Calculated properties

Within r²SCAN+rVV10, a Co atom occupying a Si lattice site in FeSi-type ruthenium monosilicide [#198] (1/16 substitution) is found to have a substitution energy of 2.41 eV.
Within SCAN+rVV10, a Fe atom occupying a Ta lattice site in Ba$_2$TaNbO$_6$ [#225] (1/4 substitution) (remark: doubtful: it includes the strain energy of another functional's geometry) is found to have a substitution energy of 1.61 eV.
A Cd atom occupying a Zn lattice site in chalcopyrite-type zinc tin antimonide (1/8 substitution) was studied in GGA-PBEsol, where its substitution energy equals 0.15 eV.
Within r²SCAN, an Al atom occupying a Ga lattice site in D019 PuGa$_3$ (1/18 substitution) (remark: not the ground state; doubtful: it includes the strain energy of another functional's geometry) is found to have a substitution energy of -0.27 eV.
Within SOGGA11, an Y atom occupying a Ba lattice site (9-fold site) in Ba$_3$Hf$_2$O$_7$ [#139] (1/6 substitution) (remark: doubtful: it includes the strain energy of another functional's geometry) is found to have a substitution energy of 0.82 eV.
Within vdW-DF-cx, an I atom occupying a Te lattice site in Sr$_2$TeH$_2$ [#139] (1/9 substitution) (remark: doubtful: it includes the strain energy of another functional's geometry) is found to have a substitution energy of 0.19 eV.
A Re atom occupying a Zn lattice site in ilmenite zinc tin trioxide (1/8 substitution) was studied in BEEF-vdW (remark: doubtful: it includes the strain energy of another functional's geometry), where its substitution energy equals 3.09 eV.
Within HSE, a Cd atom occupying a Ga lattice site (next to 2 As and 2 P) in Ga$_3$Al$_4$PAs$_6$ [#8] (1/6 substitution) (remark: doubtful: it includes the strain energy of another functional's geometry) is found to have a substitution energy of 1.60 eV.
Within vdW-DF-C09, a Ge atom occupying an In lattice site in MgTiPdIn [#99] (1/8 substitution) (remark: doubtful: it includes the strain energy of another functional's geometry) is found to have a substitution energy of -0.22 eV.
A Se atom occupying a Te lattice site in TaSiTe [#129] (1/8 substitution) was studied in DFT-LDA (remark: doubtful: it includes the strain energy of another functional's geometry), where its substitution energy equals -0.56 eV.
Ni substituting for Au in Pd2AuIn [P4/mmm] (1 in 8) was studied in HSE, where its substitution energy equals 0.75 eV.
A Se atom occupying a Ge lattice site in spinel nickel orthogermanate (1/8 substitution) was studied in HSE, where its substitution energy equals 5.60 eV.
A Cd atom occupying a Ni lattice site in Ni$_2$In$_3$ [#164] (1/12 substitution) was studied in r²SCAN, where its substitution energy equals 1.16 eV.
Within HSE, a Sc atom occupying a Ta lattice site in TaSi$_3$C$_4$ [#38] (1/4 substitution) (remark: doubtful: it includes the strain energy of another functional's geometry) is found to have a substitution energy of -1.55 eV.
Within SevenNet-0 (machine-learned potential), Sb substituting for Te (site 1 of 2) in YSc2In3Te6 [C2/m] (1 in 18) is found to have a substitution energy of 0.85 eV.
Within r²SCAN, a Cd atom occupying a Ca lattice site (14-fold site) in Ca$_5$MgGa$_2$ [#69] (1/20 substitution) is found to have a substitution energy of 0.07 eV.
A Hf atom occupying a Ca lattice site (site 2 of 3) in SrCa$_5$Mg$_4$ [#123] (1/20 substitution) was studied in PET-MAD-S 1.6 (machine-learned potential), where its substitution energy equals 1.85 eV.
Cu substituting for Mg (next to 4 Ir, 4 Mg and 3 Si) in Mg3Ir2ZnSi2 [P3m1] (1 in 12) was studied in HSE (remark: doubtful: it includes the strain energy of another functional's geometry), where its substitution energy equals 0.63 eV.
Within GGA-PBEsol, a Hf atom occupying an Y lattice site (next to 8 Mg and 6 Y) in SrMg$_5$Y$_4$ [#123] (1/16 substitution) is found to have a substitution energy of 0.97 eV.
Within GGA-PBEsol, a Zn atom occupying a Cu lattice site (5-fold site) in LaCu$_2$SnSb [#67] (1/12 substitution) is found to have a substitution energy of 0.52 eV.
A Zr atom occupying a Ca lattice site in CaRuZn [#12] (1/12 substitution) was studied in SG4 (remark: doubtful: it includes the strain energy of another functional's geometry), where its substitution energy equals -0.33 eV.
Within r²SCAN+SOC, a Sb atom occupying a Te lattice site in Sc$_2$GeTe [#160] (1/7 substitution) (remark: doubtful: it includes the strain energy of another functional's geometry) is found to have a substitution energy of 1.09 eV.
Within PET-MAD-S 1.6 (machine-learned potential), a Zn atom occupying a Rh lattice site in Ti$_2$Rh [#139] (1/9 substitution) is found to have a substitution energy of 1.56 eV.
Within r²SCAN, Ti substituting for Sc (next to 4 Ag and 6 Ga) in Sc2AgGa2 [C2/m] (1 in 12) is found to have a substitution energy of 0.98 eV.